{"formula": "baddeleyite O₂Ti", "case": "erbium-for-titanium substitution (Er_Ti)", "xc": "HSE06", "remark": "4f levels left out", "(+1/0) thermodynamic transition level above the valence band edge [eV]": 0.24, "(+1/0) thermodynamic transition level below the conduction band edge [eV]": 3.60, "(0/-1) thermodynamic transition level above the valence band edge [eV]": 0.65, "(0/-1) thermodynamic transition level below the conduction band edge [eV]": 3.19}
{"formula": "RuIn₃ intermetallic", "sg": "P4₂/mnm", "case": "hydrogen in an interstitial position (Hᵢ)", "xc": "HSE06", "(+1/0) thermodynamic transition level above the valence band edge [eV]": 0.56, "(+1/0) thermodynamic transition level below the conduction band edge [eV]": 0.00}
{"formula": "Li2ZnSnSe4", "sg": "Pc", "case": "Li vacancy, site 2a at 0.25 0.34 0.76", "xc": "DD-RSH-CAM", "remark": "further charges may be stable", "(0/-1) thermodynamic transition level above the valence band edge [eV]": 0.79, "(0/-1) thermodynamic transition level below the conduction band edge [eV]": 2.47}
{"formula": "sodium tantalum oxide Na₂Ta₄O₁₁", "sg": "R3̄c", "case": "nickel-for-tantalum substitution (Ni_Ta), site multiplicity 18, Wyckoff letter e, coordinates 0.36 0 0.25", "xc": "r2SCAN with HSE06 band edges", "remark": "further charges may be stable", "(-1/-2) thermodynamic transition level above the valence band edge [eV]": 2.13, "(-1/-2) thermodynamic transition level below the conduction band edge [eV]": 2.88, "(-2/-3) thermodynamic transition level above the valence band edge [eV]": 2.48, "(-2/-3) thermodynamic transition level below the conduction band edge [eV]": 2.53}
{"formula": "Ba₂P₂S₆", "sg": "P2₁/c", "case": "chlorine-for-sulfur substitution (Cl_S), site multiplicity 4, Wyckoff letter e, coordinates 0.14 0.21 0.96", "xc": "r2SCAN+rVV10 with HSE06 band edges", "(0/-1) thermodynamic transition level above the valence band edge [eV]": 2.22, "(0/-1) thermodynamic transition level below the conduction band edge [eV]": 2.08}
{"formula": "fergusonite LuO₄Ta", "sg": "C2/c", "case": "native oxygen interstitial (Oᵢ)", "xc": "HSE06", "(+2/0) thermodynamic transition level above the valence band edge [eV]": 0.77, "(+2/0) thermodynamic transition level below the conduction band edge [eV]": 4.95, "(0/-2) thermodynamic transition level above the valence band edge [eV]": 2.90, "(0/-2) thermodynamic transition level below the conduction band edge [eV]": 2.82}
{"formula": "magnesium niobium oxide Mg₃Nb₂O₈", "sg": "Cmce", "case": "cobalt-for-magnesium substitution (Co_Mg), site multiplicity 8, Wyckoff letter e, coordinates 0.25 0.13 0.25", "xc": "r2SCAN with HSE06 band edges", "(-1/-2) thermodynamic transition level above the valence band edge [eV]": 5.64, "(-1/-2) thermodynamic transition level below the conduction band edge [eV]": 0.47, "(-2/-3) thermodynamic transition level above the valence band edge [eV]": 6.09, "(-2/-3) thermodynamic transition level below the conduction band edge [eV]": 0.02}
{"formula": "Al₂AsSb", "sg": "I4̄2d", "case": "oxygen-for-arsenic substitution (O_As)", "xc": "r2SCAN+rVV10 with HSE06 band edges", "remark": "further charges may be stable", "(+1/-1) thermodynamic transition level above the valence band edge [eV]": 0.90, "(+1/-1) thermodynamic transition level below the conduction band edge [eV]": 0.93}
{"formula": "GaAlN2", "sg": "I-42d", "case": "interstitial N", "xc": "HSE06", "(+2/+1) thermodynamic transition level above the valence band edge [eV]": 0.48, "(+2/+1) thermodynamic transition level below the conduction band edge [eV]": 3.75, "(+1/0) thermodynamic transition level above the valence band edge [eV]": 2.07, "(+1/0) thermodynamic transition level below the conduction band edge [eV]": 2.16, "(0/-1) thermodynamic transition level above the valence band edge [eV]": 3.18, "(0/-1) thermodynamic transition level below the conduction band edge [eV]": 1.05}
{"formula": "BrNTh", "sg": "P4/nmm", "case": "bromine vacancy (V_Br)", "xc": "HSE06", "remark": "further charges may be stable", "(+1/0) thermodynamic transition level above the valence band edge [eV]": 2.93, "(+1/0) thermodynamic transition level below the conduction band edge [eV]": 0.70, "(0/-1) thermodynamic transition level above the valence band edge [eV]": 3.59, "(0/-1) thermodynamic transition level below the conduction band edge [eV]": 0.04}
{"formula": "magnesium aluminum titanium oxide MgAl₂TiO₆", "sg": "R3", "case": "oxygen vacancy (V_O), crystallographic site 9b, atomic coordinates (0.06, 0.7, 0.28)", "xc": "DD-RSH-CAM", "remark": "further charges may be stable", "(+2/+1) thermodynamic transition level above the valence band edge [eV]": 4.45, "(+2/+1) thermodynamic transition level below the conduction band edge [eV]": 2.61, "(+1/0) thermodynamic transition level above the valence band edge [eV]": 5.04, "(+1/0) thermodynamic transition level below the conduction band edge [eV]": 2.01}
{"formula": "chalcopyrite ZnSnN2", "sg": "I-42d", "case": "interstitial H", "xc": "HSE06", "(+1/0) thermodynamic transition level above the valence band edge [eV]": 1.17, "(+1/0) thermodynamic transition level below the conduction band edge [eV]": 0.00}
{"formula": "Ba₃S₂Se₅Th", "sg": "Imm2", "case": "hydrogen in an interstitial position (Hᵢ)", "xc": "HSE06", "(+1/-1) thermodynamic transition level above the valence band edge [eV]": 0.93, "(+1/-1) thermodynamic transition level below the conduction band edge [eV]": 1.55}
{"formula": "α-quartz GeO₂", "sg": "P3₁21", "case": "complex of a nitrogen-for-oxygen substitution and a hafnium-for-germanium substitution (N_O–Hf_Ge)", "xc": "PBE0", "(+1/0) thermodynamic transition level above the valence band edge [eV]": 2.57, "(0/-1) thermodynamic transition level above the valence band edge [eV]": 4.02}
{"formula": "CuGeLa₃S₇", "sg": "P6₃", "case": "germanium vacancy (V_Ge)", "xc": "r2SCAN with HSE06 band edges", "(0/-2) thermodynamic transition level above the valence band edge [eV]": 1.32, "(0/-2) thermodynamic transition level below the conduction band edge [eV]": 1.38, "(-2/-4) thermodynamic transition level above the valence band edge [eV]": 1.76, "(-2/-4) thermodynamic transition level below the conduction band edge [eV]": 0.94}
{"formula": "zinc-blende GeSi", "case": "cobalt-for-silicon substitution (Co_Si)", "xc": "r2SCAN with HSE06 band edges", "(0/-1) thermodynamic transition level above the valence band edge [eV]": 0.49, "(0/-1) thermodynamic transition level below the conduction band edge [eV]": 0.61}